{"formula": "VMnFeSn", "sg": "F4̄3m, #216", "xc": "HISS", "mean atomic volume [Å3/atom]": 12.7}
{"formula": "NiGe", "sg": "P4/nmm", "case": "-4.5% biaxial strain in the (110) plane", "xc": "SCAN+rVV10", "D(E) averaged from about 0.2 eV below to about 0.2 eV above EF [states/eV per atom]": 0.307, "mean Fermi velocity ⟨vF⟩ [10⁵ m/s]": 5.912, "strain-induced change in total energy [meV atom⁻¹]": 74.98, "mean in-plane stress σ∥ (positive = tensile) [GPa]": -23.76}
{"formula": "Zr₂ZnAl₃", "sg": "R3̄m, #166", "xc": "HISS", "remark": "without LO-TO splitting", "ω_max(Γ) [1/cm]": 473}
{"formula": "CsTlTiCl₅Br", "sg": "Imm2, #44", "xc": "DFT (LDA)", "mean atomic volume [Å3/atom]": 25.5}
{"formula": "Pb2Sn2S3Te", "sg": "Cm", "xc": "DFT (r2SCAN)", "remark": "doubtful", "hole conductivity effective mass (directional harmonic mean) [m_0]": 0.143}
{"formula": "In₂GaPSb₂", "sg": "P3m1, #156", "xc": "DFT (LDA)", "mean atomic volume [Å3/atom]": 28.7}
{"formula": "orthorhombic lanthanum gallate", "xc": "hybrid DFT (HSE06)", "remark": "without LO-TO splitting", "ω_max(Γ) [1/cm]": 710}
{"formula": "ordered PbS₀.₄Se₀.₆", "sg": "I4/mmm, #139", "xc": "MACE-MPA-0 (machine-learned potential)", "mean atomic volume [Å3/atom]": 29.1}
{"formula": "CsRbMg₂As₂", "sg": "P4mm, #99", "case": "keeping the CsRbMg₂P₂ lattice", "xc": "PBEsol+D3(BJ)", "calculated band gap [eV]": 1.23}
{"formula": "Rb2LaBiS4", "sg": "P2/m", "xc": "DFT (PBEsol)", "remark": "without LO-TO splitting", "ω_max(Γ) [1/cm]": 253}
{"formula": "Cu₅Sn₂", "sg": "P4/mmm, #123", "xc": "MACE-MPA-0 (machine-learned potential)", "wavenumber of the lowest-lying optical phonon at the Brillouin zone centre (negative if imaginary) [1/cm]": 74.04}
{"formula": "W₂Ru₅Ir", "sg": "Amm2, #38", "xc": "DFT (r2SCAN)", "EPC constant λ": 0.477, "mean free path le of conduction electrons at 300 K [nm]": 6.188}